Formula & Space group & Method & Remark & Formation energy [eV/atom] \\
\hline
Hg$_{2}$Be$_{3}$Se$_{3}$Te$_{2}$ & Cm & PET-OMat-S (machine-learned potential) & - & -0.37 \\
Sc$_{3}$HfZr$_{2}$Ru$_{3}$Ir$_{3}$ & Imm2 & r2SCAN+SOC & - & -0.95 \\
ScCu2Al & Fm-3m & PBEsol & - & -0.44 \\
HfSc$_{2}$Pt$_{2}$Ag$_{3}$ intermetallic & Amm2 & AM05 & doubtful: it includes the strain energy of another functional's geometry & -0.63 \\
PtTaNbS$_{4}$Se$_{2}$ & Cm & rVV10 & - & -0.86 \\
BaCa$_{3}$Pd intermetallic & P6$_{3}$/mmc & r2SCAN+SOC & doubtful: it includes the strain energy of another functional's geometry & -0.29 \\
Mo$_{3}$VTeSSe$_{6}$ & Pm & r2SCAN+D3(BJ) & - & -0.73 \\
La$_{2}$RhSn$_{4}$ intermetallic & Amm2 & r2SCAN+SOC & doubtful: it includes the strain energy of another functional's geometry & -0.79 \\